First-principles data

Calculations on the (110) surface plane of Mg2NiAg [Fm-3m] (slab thickness = 4.5 Å) with DFT-PBEsol yield a calculated VBM–CBM gap of 0.00 eV.

With HISS, we obtain for Zr substituting for V in TaVSi2As2 [P4mm] (1 in 4) a D(E) averaged from about 0.4 eV below to about 0.4 eV above E_F of 0.183 states/eV per atom.

Calculations on SrHgSn [P63mc] with PET-MAD-S 1.6 (machine-learned potential) yield a mean atomic volume of 29.2 Å^3/atom.

With DFT-r2SCAN, we obtain for Bi substituting for Se (site 4 of 4) in Ta3MnSe8 [Imm2] (1 in 16) (remark: not the ground state; doubtful: it includes the strain energy of another functional's geometry) a substitution energy E_sub of 0.76 eV.

With DFT-PBEsol, we obtain for Ir-site Ag (Ag_{Ir}) (site 3 of 3) in W2Ru3Ir3 [Pm] (sublattice concentration 1/12) a D(E) averaged from about 0.4 eV below to about 0.4 eV above E_F of 0.546 states/eV per atom.

Calculations on Sn substituting for Pt (11-fold site) in Pt2Si [P31m] (1 in 18) with rev-vdW-DF2 yield a D(E) averaged from about 0.4 eV below to about 0.4 eV above E_F of 0.244 states/eV per atom.

With PET-OMat-S (machine-learned potential), we obtain for the neutral As self-interstitial (As_{i}) in Hf3ZrSb2As2 [P3m1] (32-atom supercell, referenced to the pure elements) a defect formation enthalpy ΔH_f of 2.47 eV.

With HISS+SOC, we obtain for the (100) surface plane of HfAuAg [P4/nmm] (slab thickness = 10.3 Å) (remark: doubtful: it includes the strain energy of another functional's geometry) a surface energy of 1.69 J/m^2.